We ran r²SCAN on Mg2Cu on SiGe(001) and found that its interface energy is 0.51 J/m². We ran r²SCAN on AlN(000-1) contacted by Ca2In and found that its interface energy is 1.25 J/m². We ran r²SCAN on ZnO(0001) contacted by WC and found that its interface energy is -0.53 J/m². We ran r²SCAN on AlSb(001) contacted by Sc3Si5 and found that its interface energy is 0.45 J/m². We ran r²SCAN on Ge(111) contacted by VP and found that its interface energy is 1.64 J/m². We ran r²SCAN on GaSb(100) contacted by PdGa5 and found that its interface energy is 0.39 J/m². We ran r²SCAN on ZnO(0001) contacted by Ti2Pd and found that its interface energy is -3.95 J/m². We ran r²SCAN on InP(100) contacted by Ba and found that its interface energy is -1.86 J/m². We ran r²SCAN on ScRh3 on 3C-SiC(110) and found that its interface energy is 1.17 J/m². We ran r²SCAN on AlN(0001) contacted by YSn3 and found that its interface energy is 0.58 J/m². We ran r²SCAN on CdTe(001) contacted by YRh and found that its interface energy is -0.31 J/m². When ReSi on Si(001), with segregated Zr is calculated with r²SCAN, the interface energy is 1.07 J/m². When AuSb2 on SiGe(110) is calculated with r²SCAN, the interface energy is 0.69 J/m². When ZnO(000-1) contacted by ScGa3 is calculated with r²SCAN, the interface energy is -4.04 J/m². We ran r²SCAN on Si(100) contacted by Y5Si3, with Sb segregation and found that its interface energy is 0.10 J/m². We ran r²SCAN on 4H-SiC(000-1) contacted by TiCu2Al and found that its interface energy is 1.80 J/m².